First-principles data

Calculations on Pb4Sn3S7 (R3m) with AM05 (remark: doubtful: it includes the strain energy of another functional's geometry) yield a ΔH$_f$ of -0.44 eV/atom.